First-principles data

Task: estimate the GGA-PBEsol result for trigonal ordered Mg0.5Zn0.5Te (P3m1).
Answer: density 4.676 g/cc, average nearest-neighbour interatomic distance 2.672 Å, a 4.401 Å, unit-cell edge length c 7.301 Å and mean distance d_avg of the 4 nearest atoms from the Mg site 2.757 Å

Q: What does GGA-PBEsol give for CsCl-type LiAu (Pm-3m) (remark: doubtful)?
A: The mean magnitude of the group velocity on the Fermi surface is 8.827 10⁵ m/s.

Task: estimate the PET-OMAD-S (machine-learned potential) result for cubic Ta4Ge3C (P-43m).
Answer: lowest q = 0 optical phonon frequency ν_opt (minus sign if imaginary) -57.31 cm-1

Task: estimate the GGA-PBEsol result for orthorhombic Ru2WVO8 (Cmmm) (lattice fixed to that of Hf2WVO8) (remark: doubtful).
Answer: net magnetic moment μ 0.04 μB per atom

Task: estimate the GGA-PBE result for hexagonal Hf6AlSiC4 (P-6m2) (lattice fixed to that of Ti6AlSiC4).
Answer: DOS near EF (about ±0.4 eV) 0.261 states/eV per atom

Q: What does r²SCAN give for tetragonal SrC2 (I4/mmm)?
A: The lowest q = 0 optical phonon frequency ν_opt (minus sign if imaginary) is 196.5 cm-1.

Q: What does CHGNet 0.3.0 (machine-learned potential) give for monoclinic Mn4ZnO8 (C2/m) (under biaxial strain of +0.8% in the (001) plane)?
A: The volume is 12.0 Å3/atom.

Task: estimate the PBE+U result for ZnMnNiO4 (P4322).
Answer: highest spin moment of any atom 3.140 μB